First-principles data

crystal & space group & case & method & remark & result \\
\hline
reaction Co(tmeda)Cl2* + SiI3* → Co(tmeda)Cl* + SiClI3* on Co/Si-terminated CoSi(100) & - & tmeda: tetramethylethylenediamine & harmonic transition-state theory on optB88-vdW//rev-vdW-DF2 & the same calculation in rev-vdW-DF2 missed its lab check on barriers; close to its periodic image, so may depend on the cell's size; the barrier may be too low, as DFT didn't follow the whole path; the barrier may be far too high, as the path may not begin at the reactant's lowest pose & log10 of the forward rate constant in s⁻¹ (200 °C, per site at unit coverages) -4.1; log10 of the forward rate constant in s⁻¹ (300 °C, per site at unit coverages) -0.9; log10 of the forward rate constant in s⁻¹ (400 °C, per site at unit coverages) 1.3 \\
the aqueous cleavage of the Si-Si bond of Si(SiH3)(OH)2-SiH3 (a cluster model of silicon) by water (helped by HF) & - & 3 further explicit waters, etchant at 1 mol/L, direct path with no adduct & r2SCAN-D4/SMD//B3LYP-D4 & this method missed its lab check; the change with temperature is unreliable & log10 of the Eyring rate per bond in s⁻¹ (80 °C, 1 mol/L of etchant) -2.2 \\
3R-MoS2 & R3m & Sn on S's site, on the 3a site with 3 Mo neighbours at a mean 2.40 Å & r2SCAN+rVV10 with HSE06 band edges & - & zero phonon line (electron capture at charge 0) 0.82 eV; relaxation energy (electron capture at charge 0) 0.10 eV; mean phonon energy (electron capture at charge 0) 25 meV; lower bound on the Huang Rhys factor (electron capture at charge 0) 4.0; classical barrier to nonradiative capture (electron capture at charge 0) 1.25 eV; emission width at 300 K (electron capture at charge 0) 0.18 eV \\
amorphous InGaZnO4 (cooled at 3 K/ps) & - & 24 Zn atoms, defect-free, quenched sample 3 & LAK on r2SCAN geometries & such values missed their lab check; a learned potential made the glass & mean size of the quadrupole coupling C_Q of ⁶⁷Zn (over all) 24.5 MHz; mean size of the quadrupole coupling C_Q of ⁶⁷Zn (over the 18 bonded to 4 O) 25.4 MHz; mean size of the quadrupole coupling C_Q of ⁶⁷Zn (over the 6 bonded to 5 O) 21.7 MHz \\
(101) surface of anatase TiO$_{2}$, initially clean, following adsorption of 0.9 HBr nm⁻² & - & lateral cell area of 1.16 nm² & rev-vdW-DF2//r2SCAN+rVV10 & - & shift of the vacuum level from the unmodified surface (against the potential deep in the slab) 0.30 eV \\
TlCu$_{2}$Te$_{2}$ & I4/mmm & at the r2SCAN equilibrium geometry & LAK + Boltzmann transport with a constant relaxation time & the same calculation in r2SCAN missed its lab check on Hall coefficients for a constant mean free path; the mean Hall coefficient's sign depends on the scattering that is assumed; so anisotropic that a polycrystal's value can lie far from the mean & ordinary weak-field Hall coefficient at 295 K (negative if electron-like) (field along a) -3.03 ×10⁻¹⁰ m³/C; ordinary weak-field Hall coefficient at 295 K (negative if electron-like) (field along c) 2.61 ×10⁻¹⁰ m³/C; ordinary weak-field Hall coefficient at 295 K (negative if electron-like) (averaged over directions) -1.15 ×10⁻¹⁰ m³/C \\
C54 TiSi2(001) / 7 atomic planes of N-terminated rock-salt TiN(111) / bcc Mo(110) junction & - & stack order bottom-up, domain matching of 7:18:20 surface cells, strains within 3.1%, in-plane rotations of close-packed directions of 15° and 0° across successive interfaces, axis convention a < b < c & PBEsol + Landauer transport & the same calculation in r2SCAN missed its lab check on sharp joins of pure metals; an idealized interface; may not be converged; a lower structure may exist & specific resistance 3.77 fΩ m²; mean electron reflection probability (incident from the lower TiSi2) 62.7 %; mean electron reflection probability (incident from the upper Mo) 84.0 %; Landauer conductance per area 0.1944 ×10¹⁵ S/m² \\
gas-phase reaction GaMe2(NHMe) → GaHMe2 + HN=CH2 & - & - & CCSD(T)//PBE0-D3(BJ) & not checked against measurements & reaction enthalpy at 298 K 157.0 kJ/mol \\
TiN(111) with a full NH adlayer extending the nitrogen sublattice & - & C atom (in C6H18HfN3; bonded to 3 H and N; one of 6 alike) of the adsorbed product of the step N-H* + Hf(NMe2)4 → N-Hf(NMe2)3* + HNMe2, adsorbed at a surface density of 1.08 × 10¹⁴ per cm² & r2SCAN on r2SCAN+rVV10 geometries & an idealized termination; the product may have lower forms; the hole is probably overscreened in this small cell & Bader charge of C (with the core hole, counting its charge) -0.75 e; adsorbate's gain of Bader electrons with the core hole (which overstates the charge transfer) 0.37 \\
NaTaO$_{3}$ perovskite & - & (001) film at +3% biaxial strain, space group Cc, pseudocubic axes a ≤ b & r2SCAN+rVV10 & not checked against measurements & mean polar displacement of Ta along a 0.101 Å; mean polar displacement of Ta along b 0.101 Å; mean polar displacement of Ta along c 0.007 Å \\
SiH$_{2}$Cl$_{2}$(a) → SiH$_{2}$Cl(a) + Cl(a) on the Ir(111) facet & - & - & harmonic transition-state theory on r2SCAN+rVV10//rev-vdW-DF2 & the same calculation in rev-vdW-DF2 missed its lab check on barriers; it probably has a faster way to split; only an estimate, as no saddle converged; a reactant or product has no intact minimum & log10 of the backward rate constant in s⁻¹ (300 °C, per site at unit coverages) -1.8 \\
bare AlN(10-10) & - & band of the umbrella of CH3 bonded to N (mixed with the antisymmetric deformation of CH3 bonded to N; the lower in wavenumber of 2 such; one mode per cell) at the reacting site after the step SiMe3(NMe2) → SiMe3* + NMe2*, lateral cell size 0.9 nm² & rev-vdW-DF2 & not checked against measurements; the product may have lower forms & infrared intensity (per cell, field normal to the surface) 0.4 km/mol \\